First-principles data

According to B3LYP, Mg2Cd2ZnSe5 [Imm2, #44] has a computed band gap of 2.74 eV.
At the HISS level, Ag2CdSnSTe3 [Cc, #9] shows a volume of 31.2 Å^3/atom.
According to PBE+U, HgVF5 [C2/c, #15] has a formation enthalpy of -2.56 eV atom⁻¹.
At the AM05 level, Ca3IrO6 [Fm-3m, #225] (remark: doubtful) shows a volume of 13.4 Å^3/atom.
According to PBEsol+DMFT, Pd5AuIn4 [P4/mmm, #123] has a computed band gap of 0.00 eV.
At the r2SCAN level, Co2VSi2 [I4/mmm, #139] shows a ν_VRH of 0.314, a polycrystalline longitudinal sound velocity of 7.209 km/s, a transverse elastic wave velocity in the polycrystal of 3.757 km/s and an elastic Debye temperature θ_D of 544.9 K.
At the PBEsol level, Mn4NiIr3 [I4/mmm, #139] shows a lowest zone-centre optic mode frequency (negative when imaginary) of 121.2 cm⁻¹.
According to rVV10, NiCO5 [P1] (spins parallel) has a volume of 11.1 Å^3/atom.
At the HSE06 level, CaTi2In4 [I4/mmm, #139] shows a volume of 22.1 Å^3/atom.
At the PET-OMat-S+D3(BJ) (machine-learned potential) level, C6H5N3OSe [P21, #4] (6 GPa) shows a volume of 8.6 Å^3/atom.
According to r2SCAN+D3(BJ), C12H8AgN5Te3 [C2, #5] has a m_e* of 2.30 m_0.
At the HSE12 level, ordered Al0.75Ga0.25O [C2, #5] shows a computed smallest direct gap of 3.977 eV and an optical transition energy (median) of 8.755 eV.